Simulation summary

r2SCAN+rVV10 predicts that the (01-12) facet of AgScTe2 [P3m1, no. 156] has a surface energy of 0.41 J/m².

DFT (r2SCAN) gives the (100) surface of Mn8Pt7Be [I4/mmm] a surface energy of 1.84 J/m².